Calculated properties

With HSE06, we obtain for BaInGe in C2/m (remark: doubtful: it includes the strain energy of another functional's geometry) a ΔEf of -0.57 eV atom⁻¹.